formula & symmetry & system & method & remark & surface energy [J/m^2] \\
\hline
cubic ZnIr$_2$Hf(110) surface & No. 225 & film 4.4 angstroms in thickness & vdW-DF3-opt2 & doubtful: it includes the strain energy of another functional's geometry & 2.1 \\
orthorhombic Cr$_3$CN(110) surface & No. 63 & film 10.5 angstroms in thickness & DFT-LDA & doubtful: it includes the strain energy of another functional's geometry & 3.2 \\
hexagonal Ru$_5$W(10-10) surface & No. 189 & film 16.3 angstroms in thickness & HSE12s & doubtful: it includes the strain energy of another functional's geometry & 3.6 \\
tetragonal InPd$_2$Ti$_2$(100) surface & No. 127 & film 3.7 angstroms in thickness & PET-MAD-S 1.6 (machine-learned potential) & - & 1.7 \\
monoclinic RhZnLa$_2$O$_6$(010) surface & No. 14 & film 8.5 angstroms in thickness & r2SCAN meta-GGA & - & 1.3 \\
tetragonal CuAg$_3$La$_4$(110) surface & No. 123 & film 5.2 angstroms in thickness & PET-OMAD-S (machine-learned potential) & - & 0.7 \\
monoclinic IrScO$_4$(001) surface & No. 14 & film 3.5 angstroms in thickness & SevenNet-0 (machine-learned potential) & - & 0.8 \\
monoclinic PdSmKO$_3$(100) surface & No. 12 & film 6.3 angstroms in thickness & PBEsol+U+D3(BJ)-ATM & doubtful: it includes the strain energy of another functional's geometry & 1.0 \\
rhombohedral Ni$_2$CoFe$_2$(10-11) surface & No. 166 & film 6.4 angstroms in thickness & EAM (force field) & - & 1.9 \\
cubic AlRhRuSi(110) surface & No. 216 & film 6.2 angstroms in thickness & HSE06 hybrid DFT & doubtful: it includes the strain energy of another functional's geometry & 1.9 \\
trigonal CaCsSbBr$_6$(11-20) surface & No. 149 & film 7.3 angstroms in thickness & HISS & doubtful: it includes the strain energy of another functional's geometry & 0.1 \\
tetragonal W$_3$GeSi$_5$(110) surface & No. 107 & film 4.6 angstroms in thickness & r2SCAN+SOC & doubtful: it includes the strain energy of another functional's geometry & 2.2 \\
tetragonal Ra$_2$TeF$_2$(100) surface & No. 139 & film 8.9 angstroms in thickness & r2SCAN+D3(BJ)-ATM & - & 0.8 \\
rhombohedral InTeS$_2$(10-10) surface & No. 166 & film 5.4 angstroms in thickness & DFT (PBEsol) & doubtful: the reference from which the result counts may be unsound & 0.4 \\
monoclinic Ga$_2$Ba$_3$Si$_4$(110) surface & No. 12 & film 7.9 angstroms in thickness & DFT-LDA & doubtful: it includes the strain energy of another functional's geometry & 0.8 \\
tetragonal Cu$_3$Au$_5$(110) surface & No. 123 & film 10.0 angstroms in thickness & HSE06 hybrid DFT & doubtful: it includes the strain energy of another functional's geometry & 1.1 \\